formula, symmetry, case, functional, remark, result
amorphous SiO₂ with 1.4 free OH per nm², -, "ligand transfer O* + TaF5 → O-TaF4* + F*, which hands F to a top Si atom (originally bonded to 4 O), 1.45 nm^2 surface supercell", HSE06-D3(BJ)//r2SCAN+rVV10, "not checked against measurements; a higher saddle may lie on the way; a lower path may exist; one patch of a glass that a learned potential made; other bonds change too; the barrier may be largely the molecule's release from another site; the site is in a strained three-membered ring; the surface is metastable, as it has a lower form", barrier height for the reverse reaction 2.02 eV
α-Al₂O₃, R3̄c, "nitrogen dopant on an oxygen site paired with a gallium dopant on an aluminum site (NO–GaAl), charge +4, C1 symmetry, local vibrational mode: the 2nd highest of 2, an asymmetric O-N-O stretch", r2SCAN, "its lab check passed, but had no case like this", ν_harm(¹⁵N) − ν_harm(¹⁴N) for isotopic substitution of the defect N -13.8 cm⁻¹; harmonic isotopic shift on replacing ¹⁶O with ¹⁸O at a site 1.39 Å from the defect's N -11.1 cm⁻¹
the aqueous cleavage of the Si-N bond of Si(NH2)3-NH2 (a cluster model of silicon nitride) by water, -, "6 further explicit waters, in pure water, an alternative to the lowest path found, associative path", LC-ωPBE-D3(BJ)/SMD//B3LYP-D4, this method missed its lab check; ωB97M-V's Si-N barriers are far below those from measured etch rates, maximum Gibbs energy rise from the reactants or any minimum to a later transition state at 25 °C 69.5 kJ mol⁻¹
"SiH₂I₂(ads) → SiHI₂(ads) + H(ads) on Si-terminated NiSi₂(111), CO-precovered at 7.8 nm⁻²", -, cell cross-section 1.15 nm^2, rev-vdW-DF2, "the layer has a lower arrangement that the search missed; the surface itself rearranges; counts from the reactant's rearranged layer; the top may be too high, as its layer is in a higher form than the reactant's; the layer is metastable", "d_TS(Si-H), breaking bond 1.81 Å; imaginary frequency of the transition state (magnitude, rigid slab) 168 cm⁻¹; transition-state net Bader charge of the adsorbate -0.25 e; ZPVE correction to the forward barrier height -0.07 eV"
[Ag(SO₄)(OH)]2− in water, -, "linear, singlet, ligand bound by 1 sulfuryl O; ligand, in any protonation state: sulfate", ωB97M-V/SMD//B3LYP-D4 with 12 explicit outer waters, -, intrinsic atomic orbital charge summed over the explicit outer waters -0.61 e
Si₂Cl₆ on GaN(0001) terminated by a 3:1 mix of OH and H₂O on the top Ga atoms, -, "molecular adsorption, coverage 0.95 nm⁻²", r2SCAN+rVV10, "partly dissociated, with a bond stretched by over 18%; the slab has an unscreened polarization field; the surface is metastable, as it has a lower form; at best metastable, as a reacted form is lower in r2SCAN+rVV10; a bond of the surface opens", "Q_Bader(adsorbate), net 0.09 e; VL shift upon adsorption 1.25 eV"
baddeleyite-type HfO₂, -, "nickel interstitial (Niᵢ), total magnetic moment 0 μB for q = +2 and 1 μB for q = +1", r2SCAN, such values missed their lab check, FWHM at 0 K of the luminescence from electron capture by a centre of charge +2 0.59 eV
amorphous InGaZnO₄ generated with a cooling rate of 270 K/ps, -, "O atom (of a hydroxyl; neighbours Zn at 2.04 Å (which has 6 O), Zn at 2.06 Å (4 O), In at 2.24 Å (6 O); H at 0.975 Å; 0.98 Å from the defect) at interstitial H (charge +1; as a hydroxyl; nearest metals Zn at 2.4 Å, Zn at 2.5 Å, Ga at 2.6 Å, In at 2.8 Å and Zn at 2.8 Å), broadening width 1 eV, energies corrected to reproduce the experimental peak in ZnO", r2SCAN with half a core hole, not checked against measurements; a learned potential made the glass; includes a lasting rearrangement of the glass, absolute height of the 1st of 3 peaks in the oxygen K-edge absorption spectrum 1.32 Mb; O K-edge XAS peak cross-section (peak 2 of 3) 1.25 Mb; O K-edge absorption cross section at the 3rd of 3 peaks 0.73 Mb
reaction Ir(CH2CHCHCH2)(Cp)* → Ir(Cp)* + CH2CHCHCH2* on Ir(211) precovered with 7.7 O per nm², -, cell cross-section 1.82 nm^2, rev-vdW-DF2, this method missed its lab check on clean surfaces' barriers, "E_a from the adsorbed reactant 0.77 eV; transition-state energy relative to the gas-phase reactant -1.56 eV; transition-state destabilisation relative to the clean surface, both energies referenced to the gas (positive = less stable) 2.74 eV"
NbAl₃, I4/mmm, cadmium dopant on a niobium site (CdNb), r2SCAN, not checked against measurements, dissolution energy of Cd with elemental bulk Cd and Nb as reference states 3.75 eV
non-crystalline In-Ga oxide of metal composition In:Ga = 1:1, -, "Ga atom (bonded to 5 O at 1.86 to 2.12 Å), non-defective cell, melt-quench realization 5", r2SCAN, such values missed their lab check; a learned potential made the glass, ⁷¹Ga quadrupole coupling constant (C_Q) -16.9 MHz; asymmetry parameter of the nuclear quadrupole interaction 0.45
zinc-blende GaAs, F-43m, "N on As's site next to Se on As's site, charge 0, spin 1/2, about Cs symmetry, nucleus: Ga with 1 N at 2.07 Å and 3 As at 2.49 to 2.50 Å, 3.29 Å from the atom with the most spin", HSE06, "this charge is never the stable one; the cell is far too small for this state; rough, as it's sensitive to the k-mesh; the isotropic part lacks core polarization", smallest-magnitude principal value of the ⁶⁹Ga hyperfine tensor 152 MHz; middle principal value of A(⁶⁹Ga) by magnitude 152 MHz; largest-magnitude principal value of the ⁶⁹Ga hyperfine tensor 167 MHz
wurtzite AlN, P63mc, "B on Al's site next to a vacancy of Al, charge -1, spin 1, about C1 symmetry, nucleus: Al with 4 N at 1.87 to 1.93 Å, 4.55 Å from the atom with the most spin", DD-PBE0 on HSE06 geometries, -, ²⁷Al quadrupolar coupling constant 6.07 MHz; N↑ − N↓ in the atom's Voronoi cell -0.003 electrons
"fluorinated (010) surface of β-Ga₂O₃, with terminal and bridging F at 2.9 and 8.7 nm⁻² respectively", -, "etch step *GaF2 + *O + HF(g) + H2O(g) → *GaF2-F + *O-H + H2O(g) (HF splitting its H-F bond over GaF2 and O, with H2O as the proton's relay), at a site with one Ga that starts bonded to F at 1.75, F at 1.99, O at 1.87, O at 1.87 and O at 2.05 Å, 1.37 nm² cell", RPBE//r2SCAN+rVV10, "not checked against measurements; a barrierless path may exist; a higher saddle may lie on the way; the product is barely a minimum; the surface is metastable, as it has a lower form", reverse activation energy relative to the adsorbed products 0.02 eV
fourth transition state in the aqueous cleavage of the Si-N bond of SiF₃-NHSiF₃ (a cluster model of silicon nitride) by HF₂⁻, -, "3 further explicit waters, etchant at 1 mol/L, associative path; at this point: 2 H transfers", ωB97M-V/SMD//B3LYP-D4, -, Wiberg bond order between the central Si and the leaving N 0.47; IAO charge on the central Si atom 1.97 e; IAO atomic charge on the departing N atom -1.13 e
splitting of surface-bound Ru(dmbd)(CO)₃ into Ru(CO)₃* and dmbd* on ruthenium(101̄5), -, "dmbd: 2,3-dimethylbutadiene", RPBE//rev-vdW-DF2, this method puts whole depositions too far uphill, ΔE_rxn (species adsorbed separately) -1.39 eV
the gas-phase ligand exchange SiHCl3 + BBr3 → SiBrCl3 + BHBr2, -, -, CCSD(T)//ωB97X-D3(BJ), "not checked against measurements; its basis overbinds saddles with such heavy atoms, so the barrier is probably too low", 298 K activation enthalpy for the singlet channel measured from the separated-reactant asymptote 109.6 kJ mol⁻¹
"thermal ALD of RuAl on Al/Ru-terminated RuAl(110) from RuCp2, then AlH3(N(CH3)3)", -, "doses: 10 Pa for 2 s then 100 Pa for 10 s, with 5 s purges", a mean-field microkinetic model on r2SCAN+rVV10//rev-vdW-DF2 (worse than guessing on published processes), "this model missed its lab check; the model has no sink for the precursor's carbon, so any that stays limits growth; the slab's lower magnetic state isn't used; the cycles deposit an excess of the co-reactant's metal, with solid C favoured; the co-reactant alone keeps depositing its own metal", net growth per cycle (GPC) of Al at 400 °C 1.1e+07 atoms/nm²; net growth per cycle (GPC) of Ru at 400 °C 0.020 atoms/nm²
β-Si₃N₄(0001) with NH₂ and NH coverages of 6.0 and 6.0 nm⁻², -, "etch step (*N)2(*NH)SiF + HF(g) + H2O(g) → (*N)2SiF2···*NH2 + H2O(g) (HF adding across the Si-N back bond (to *NH), with H2O as the proton's relay; biaxially strained by -4%), supercell cross-section 1.38 nm²", HSE06-D3(BJ)//r2SCAN+rVV10, r2SCAN+rVV10 missed its lab check on barriers; other bonds change too, "activation energy from the adsorbed state 1.55 eV; saddle-point energy relative to the separated-reactant asymptote 0.21 eV; reverse activation energy from an intermediate 0.81 eV; ΔE_overall (maximum of later-state minus earlier-state energy, incl. desorption) 1.72 eV"
gas-phase reaction Sc(OMe)3 → ScH(OMe)2 + HCHO, -, -, transition-state theory on ωB97M(2)//PBE0-D3(BJ), not checked against measurements; the saddle lies below the separated products, log10 of the high-pressure-limit rate constant in s⁻¹ at 200 °C -11.1; log10 of the high-pressure-limit rate constant in s⁻¹ at 300 °C -5.9; log10 of the high-pressure-limit rate constant in s⁻¹ at 400 °C -2.3
indium substituting for silicon near the interface of amorphous SiO₂ on amorphous InGaZnO₄, -, "5.5 Å deep in the a-SiO₂ layer measured from interface 1, bonded to 4 O", HSE06, one site in one model; involves a charge at which the stack's own anions bond to each other; this method missed its lab check, +1/0 trap level above the valence band edge of amorphous InGaZnO₄ 0.71 eV; trap level (+1/0) below E_C of a-InGaZnO₄ 1.92 eV; +1/0 trap level above the valence band edge of amorphous SiO₂ 1.45 eV; trap level (+1/0) below E_C of a-SiO₂ 6.02 eV
amorphous In-Ga oxide (In:Ga = 3:1), -, "O atom (bonded to 2 In and 1 Ga; 1.74 Å from the defect) at interstitial H (charge -1; as a hydroxyl; nearest metals Ga at 2.4 Å, In at 2.4 Å, In at 2.5 Å, In at 2.7 Å and In at 3.5 Å)", HSE06 on r2SCAN geometries, "such values missed their lab check; a learned potential made the glass; metals trap two of the electrons, and in HSE06 such forms are almost never as stable as charge +1; includes a lasting rearrangement of the glass", oxygen-17 quadrupolar coupling C_Q 4.46 MHz
Co_i in amorphous MgAl₂O₄, -, "defect charge 0, ensemble average over cells", r2SCAN, not checked against measurements; a learned potential made the glass; charge or spin leaves the guest in some cells, barrier to diffuse 10 Å from its lowest-energy site 2.22 eV
HCO* → CO* + H* on Al/Cu-terminated η2-CuAl(001) (axes b < c < a), -, -, optB88-vdW//rev-vdW-DF2, the same calculation in rev-vdW-DF2 missed its lab check, E_a from the adsorbed reactant 0.87 eV